Au on Ti's site in amorphous Ti42C17N41, mean over sites by RPBE on r²SCAN geometries (remark: not checked against measurements; a learned potential made the glass; some hops differ from the host atom's; some hops don't start from their lowest state; only 2 sites gave a value; sites were chosen for an easy hop of the host's atom) -> solute–vacancy binding energy for an adjacent Ti vacancy (positive = attraction) 0.14 eV
Cu substituting for Ti in amorphous Ti<sub>47</sub>N<sub>33</sub>O<sub>20</sub>, average over sites by RPBE on r²SCAN geometries (remark: not checked against measurements; a learned potential made the glass; only 1 site gave a value; sites were chosen for an easy hop of the host's atom) -> solute–vacancy binding energy for an adjacent Ti vacancy (positive = attraction) -0.28 eV